DFT results

[DFT-r2SCAN] FeGa₄ (No. 229), neutral Fe_Ga, 25-atom cell, Fe-rich: E_f = 0.74 eV
[PET-MAD-S 1.6 (machine-learned potential)] La2Nb2O5S2 (I4/mmm), neutral Nb vacancy, 33-atom cell, from the pure elements: E_f = 1.33 eV
[SCAN+rVV10] MgLaRh₄ (No. 216), neutral Mg_La, 24-atom cell, from the pure elements (remark: doubtful: it includes the strain energy of another functional's geometry): E_f = 1.36 eV
[DFT-PBEsol] LiLa₂MoO₆ (No. 14), neutral V_La, 40-atom cell, from the pure elements: E_f = 4.66 eV
[r2SCAN+D3(BJ)] Hf₃ZrS₅Te₃ (No. 6), neutral V_Hf (4-fold site), 24-atom cell, from the pure elements: E_f = 5.90 eV
[MACE-MPA-0 (machine-learned potential)] MoNiCu (P-6m2), neutral Ni vacancy, 36-atom cell, from the pure elements: E_f = 1.84 eV
[DFT-r2SCAN] Pt₃NiCuAl₃ (No. 146), neutral Pt_Ni, 32-atom cell, from the pure elements: E_f = -0.92 eV
[DFT-HSE06] PtCuAl₂ (No. 225), neutral Pt_Al, 32-atom cell, from the pure elements (remark: doubtful: it includes the strain energy of another functional's geometry): E_f = 0.06 eV
[DFT-r2SCAN] Ga₂Al₂N₃As (No. 8), neutral Al_Ga (site 4 of 4), 32-atom cell, from the pure elements: E_f = -1.18 eV
[PET-MAD-S 1.6 (machine-learned potential)] TiHf₂C₂N (No. 156), neutral V_Ti, 24-atom cell, from the pure elements: E_f = 6.59 eV
[AM05] Hf₄CuS₈ (No. 119), neutral V_Hf, 26-atom cell, from the pure elements (remark: doubtful: it includes the strain energy of another functional's geometry): E_f = 6.11 eV
[DFT-PBEsol] HfMnIrRh (No. 216), neutral Hf_Rh, 32-atom cell, from the pure elements: E_f = 1.66 eV
[DFT-HSE06] FeIr₄Al₃ (No. 123), neutral V_Al (site 3 of 3), 32-atom cell, from the pure elements (remark: doubtful: it includes the strain energy of another functional's geometry): E_f = 2.56 eV
[DFT (LDA)] MgGa₆Al (No. 123), neutral V_Mg, 32-atom cell, from the pure elements (remark: doubtful: it includes the strain energy of another functional's geometry): E_f = 0.70 eV
[r2SCAN+D3(BJ)-ATM] Cd₆SSeTe₄ (No. 156), neutral V_Cd (site 6 of 6), 36-atom cell, from the pure elements (remark: doubtful: it includes the strain energy of another functional's geometry): E_f = 3.66 eV
[r2SCAN-L] Zr₈C₃N₄ (No. 12), neutral Nᵢ, 30-atom cell, from the pure elements (remark: doubtful: it includes the strain energy of another functional's geometry): E_f = -3.65 eV
[r2SCAN+D3(BJ)-ATM] Ag₂ZnAsS₄ (No. 82), neutral Ag_As, 32-atom cell, from the pure elements: E_f = -0.09 eV
[r2SCAN+rVV10] Sc₂FeAg (No. 123), neutral Agᵢ, 32-atom cell, from the pure elements: E_f = 2.78 eV
[optB88-vdW] CaLa₂Ag₆ (No. 191), neutral V_Ag, 27-atom cell, from the pure elements (remark: doubtful: it includes the strain energy of another functional's geometry): E_f = 0.82 eV
[mBEEF] La₂Pt₃NiIn₂ (No. 156), neutral Ni_Pt (next to 3 In, 4 La, 1 Ni and 3 Pt), 32-atom cell, from the pure elements (remark: doubtful: it includes the strain energy of another functional's geometry): E_f = 1.21 eV
[MS-B86bl] Mg2MnIr5B2 (P4/mbm), neutral Ir-on-Mn antisite, 40-atom cell, from the pure elements (remark: not the ground state; doubtful: it includes the strain energy of another functional's geometry): E_f = 1.81 eV
[PET-OMat-S (machine-learned potential)] H₆CoN₂Cl₂ (No. 74), neutral N_Cl, 44-atom cell, from the pure elements: E_f = 2.85 eV
[GAM] Nb₆NiAu (No. 200), neutral V_Nb, 32-atom cell, from the pure elements (remark: doubtful: it includes the strain energy of another functional's geometry): E_f = 3.24 eV
[DFT-PBEsol] TiNiAl₂ (No. 123), neutral Ti_Al, 32-atom cell, from the pure elements: E_f = 0.82 eV